Computed values

An O atom (neighbours Ga at 1.87 Å (which has 4 O), Zn at 1.93 Å (4 O), Zn at 2.06 Å (4 O), Zn at 2.20 Å (4 O); 2.64 Å from the defect) at an O vacancy (charge +1; the missing O was bonded to 1 In, 1 Ga and 2 Zn; nearest metals Zn at 1.9 Å, Ga at 2.0 Å, In at 2.5 Å, Zn at 2.9 Å and Ga at 3.7 Å) in amorphous InGaZnO4 (cooled at 3 K/ps) was studied in HSE06 on r2SCAN geometries (remark: a learned potential made the glass; this form is never the stable one in HSE06), where its site-projected s spin magnetisation (PAW sphere) equals 0.007 electrons and its p-projected spin density integrated over the atomic PAW sphere equals 0.052 electrons.